Simulation summary

crystal; symmetry; case; method; carbon-13 contact hyperfine coupling [MHz]; dipolar part of the ¹³C hyperfine interaction, (A∥ − A_iso)/2 [MHz]; local spin population from Voronoi analysis [electrons]
4H-SiC; P6_3mc; hydrogen–vacancy complex (H_i–v_Si), 4H polytype, charge -1, spin 1, on the hexagonal site of Si, about C3v symmetry, nucleus: C with 4 Si at 1.88 to 1.90 Å, 2.97 Å from the atom with the most spin, mean of 6 alike; DD-PBE0 on HSE06 geometries; 6.01; 2.11; 0.037